a freestanding ZrO2 membrane with (100) faces and 8 cation layers, derived from the tetragonal P42/nmc polymorph (indexed with a = 3.6 Å, b = 3.6 Å, c = 5.2 Å, 3 × (O → 2 F) per 37 Å² surface cell on each side) was studied in r²SCAN+rVV10 (remark: not checked against measurements; it may have no barrier to the lower form; only metastable), where its relative change in interlayer spacing from the bulk value for cation layers 1 and 2 (layer 1 at the face with the higher vacuum level) equals 10.6 %, its relative change in interlayer spacing from the bulk value for cation layers 2 and 3 (layer 1 at the face with the higher vacuum level) equals -2.7 %, its relative change in interlayer spacing from the bulk value for cation layers 3 and 4 (layer 1 at the face with the higher vacuum level) equals 2.5 %, its relative change in interlayer spacing from the bulk value for cation layers 4 and 5 (layer 1 at the face with the higher vacuum level) equals -0.6 %, its relative change in interlayer spacing from the bulk value for cation layers 5 and 6 (layer 1 at the face with the higher vacuum level) equals -1.1 % and its relative change in interlayer spacing from the bulk value for cation layers 6 and 7 (layer 1 at the face with the higher vacuum level) equals 8.9 %.
An O atom (bonded to 3 Ga; 3.67 Å from the defect) at interstitial H (charge -1; as a hydroxyl; nearest metals Ga at 2.4 Å, Ga at 2.4 Å, Ga at 2.4 Å, Ga at 2.5 Å and Ga at 2.8 Å) in amorphous In-Ga-Zn oxide (In:Ga:Zn = 1:4:1) was studied in r2SCAN (remark: such values missed their lab check; a learned potential made the glass; it may ionize in a larger cell; metals trap two of the electrons, and in HSE06 such forms are almost never as stable as charge +1), where its oxygen-17 quadrupolar coupling C_Q equals 5.43 MHz and its EFG asymmetry parameter η equals 0.40.
Within ωB97X-D3(BJ), the gas-phase protolysis ScCl3 + HCOOH → Sc(HCOO)Cl2 + HCl is found to have a ΔSr(T = 298 K, P = 1 bar) of -24.8 J/(mol K) and a ΔZPE of reaction of -10.9 kJ mol⁻¹.
The reaction S(g) → S(surface) on clean NiAl(110) surface after uptake of 8.7 S atoms/nm² (0.92 nm² surface cell) was studied in rev-vdW-DF2//r²SCAN+rVV10 (remark: r2SCAN+rVV10 missed its lab check; a rebuilt layer, which a real surface needn't reach), where its mean energy of reaction for building up this coverage from zero equals -4.57 eV.
Within ωB97M-V//ωB97X-D3(BJ), the gas-phase dissociative ionization e⁻ + SbHMe2 → SbHMe + CH3⁺ + 2 e⁻ (remark: not checked against measurements) is found to have a thermochemical threshold at 0 K of 12.19 eV.
Within HSE06//r²SCAN+rVV10, a rearranged OH-bearing amorphous Al2O3 surface at an adsorbed HF coverage of 5.4 nm⁻² (1.11 nm² surface cell) (remark: a rebuilt layer, which a real surface needn't reach; one patch of a glass that a learned potential made) is found to have a vacuum level shift relative to the unmodified surface, referenced to the electrostatic potential deep in the slab of 0.52 eV.
Within LDA, SrTiO3 perovskite ((110) film clamped to the lattice of SrRuO3, space group Cc, pseudocubic axes a ≤ b, single domain at 0 K and fixed strain) (remark: the same calculation in r2SCAN+rVV10 missed its lab check; functionals disagree on how polar it is; seems to include a switch that may be irreversible; the cell is polar, so this may be a frozen ferroelectric's response; omits the quantum motion that keeps real SrTiO3 non-polar) is found to have an out-of-plane dielectric constant between fields of ±1 MV/cm of 245, an out-of-plane induced polarization at 1 MV/cm (stiffer sense) of 17.42 μC/cm² and an out-of-plane energy storage density at 1 MV/cm (stiffer polarity) of 5.80 J/cm³.
Within DD-PBE0 on HSE06 geometries, substitutional Cu on the Hf site in monoclinic hafnium dioxide (space group P2_1/c) (charge 0, spin 1/2, about C1 symmetry, nucleus: Hf with 7 O at 2.04 to 2.24 Å, 2.09 Å from the atom with the most spin) (remark: hardly checked against measurements for such a metal; a lower, rearranged state exists; the isotropic part lacks core polarization) is found to have an isotropic component of the ¹⁷⁷Hf hyperfine tensor of -19.7 MHz and a ¹⁷⁷Hf anisotropic hyperfine parameter b (A∥ = a + 2b) of -0.76 MHz.
Within r²SCAN+rVV10, the band of the umbrella of CH3 bonded to N (mixed with the antisymmetric deformation of CH3 bonded to N; 3 modes per cell) at the reacting site after the step Si-H* + Hf(NEtMe)4 → Si-Hf(NEtMe)3* + HNEtMe on hydrogen-terminated silicon (111) with one hydrogen atom on every surface atom (cell area 1.2 nm²) (remark: not checked against measurements; this method's intensities are noisy on Si and Ge, and weak ones by twofold or more; the product may have lower forms) is found to have an absolute IR intensity A per cell (E-field perpendicular to the surface) of 0.4 km/mol.
Within TASK, a regular As-As bond with added F near the interface of Al2O3 on As-terminated In0.5Ga0.5As(001) (1.2 Å beneath the top (001) surface of In0.5Ga0.5As, As-terminated, in contact with Al2O3, interface 1) (remark: one site in one model; shallow levels aren't counted; the passivant doesn't stay bonded at the defect; includes a wider rearrangement of the stack) is found to have a stable charge state across the In0.5Ga0.5As band gap of -1 e.
Within PBEsol + non-self-consistent spin-orbit coupling on rescaled r²SCAN geometries, a free-standing 1.19 nm thick (111) film of Ag (space group Fm-3m) (5 atomic layers, 300 K, current along [10-1]) (remark: not checked against measurements) is found to have a ballistic conductance per unit width for a Fermi level shift of -0.2 eV of 14.0 G₀/nm, a ballistic conductance per unit width for a Fermi level shift of -0.1 eV of 14.0 G₀/nm, a ballistic conductance per unit width for a Fermi level shift of +0.1 eV of 14.2 G₀/nm and a ballistic conductance per unit width for a Fermi level shift of +0.2 eV of 14.4 G₀/nm.
Within r²SCAN + defect scattering theory, interstitial C in zirconium trialuminide (Al3Zr) (space group Pm-3m) (remark: not checked against measurements) is found to have a specific residual resistivity (dilute limit) of 10.4 μΩ cm per at.%.